Calculated properties

| Crystal | Symmetry | Method | Remark | Result |
|---|---|---|---|---|
| Ca2NF | Fd-3m | r²SCAN | - | max. phonon frequency 568 cm^-1; maximum ω_LO(Γ) 568 cm^-1; phonon band center 259 cm^-1; T_D derived from the average phonon frequency 497 K; largest gap in the phonon spectrum 0 cm^-1; energy of zero-point lattice vibrations 48.2 meV per atom |
| Zr6FeGa2 | P-62m | r²SCAN | - | max. phonon frequency 243 cm^-1; phonon band center 142 cm^-1; T_D derived from the average phonon frequency 273 K; largest gap in the phonon spectrum 0 cm^-1; energy of zero-point lattice vibrations 26.5 meV per atom; constant-volume specific heat capacity at 298 K 0.290 kJ/(kg K) |
| BaPtSbO6 | P312 | r²SCAN | may be too low, without LO-TO splitting | max. phonon frequency 671 cm^-1 |
| Tl2Nb3Br9 | C2/m | r2SCAN+rVV10 | - | max. phonon frequency 291 cm^-1; phonon band center 128 cm^-1; T_D derived from the average phonon frequency 245 K; largest gap in the phonon spectrum 25 cm^-1; energy of zero-point lattice vibrations 23.8 meV per atom; constant-volume specific heat capacity at 298 K 0.238 kJ/(kg K) |